Calculated properties

Within SOGGA11, ordered InP0.2As0.8 [I-4m2] (remark: doubtful: the gap is so narrow that the bands may be crossed or inverted) is found to have a computed smallest direct gap of 0.049 eV. Within DFT-r2SCAN, B2AsP [Pmc21] is found to have a computed band gap of 1.01 eV.